We ran SevenNet-l3i5 (machine-learned potential) on Lu5N3O3 (Pmm2, orthorhombic) (remark: without LO-TO splitting) and found that its maximum zone-center phonon frequency (no LO-TO splitting) is 712 cm-1. When PdV5 (P4/mmm, tetragonal) is calculated with r²SCAN+rVV10, the density of states N(E) averaged over approximately EF ± 0.2 eV is 1.020 states/eV per atom. We ran HSE06 on Au2GaSe3 (Cc) and found that its calculated band-gap energy is 0.00 eV. When Ti4AuC2As (P-6m2) is calculated with vdW-DF2 (remark: doubtful: it includes the strain energy of another functional's geometry), the ΔHf is -0.70 eV per atom. We ran r²SCAN on Ru9Al (P-6m2) (-0.5% biaxial strain in the (11-20) plane) and found that its strain component in the direction normal to (11-20) is 0.352 %. When NiPt2Rh3Fe2 (Pmm2, orthorhombic) (lattice fixed to that of Fe2Co3Pt2Ni) is calculated with r²SCAN-L, the net magnetization is 1.08 μ_B/atom. We ran HSE12s on Al2PtRu (P4/mmm, tetragonal) and found that its density of states N(E) averaged over approximately EF ± 0.2 eV is 0.112 states/eV per atom. We ran GAM on Sn4HgSe5 (I4/mmm) and found that its ΔHf is -0.23 eV per atom.